[r²SCAN+rVV10] (010) Ta₃N surface (Immm): surface energy = 2.7 J/m²
[r²SCAN] Ra2TiSnO6 (Fm-3m), (331) surface: surface energy = 1.4 J/m²
[r²SCAN] (221̄) CdAlSiAs₃ surface (Cc) (remark: may be polar): surface energy = 0.8 J/m²
[r²SCAN] NiAs-type MgS (P63/mmc), (10-12) surface: surface energy = 0.8 J/m²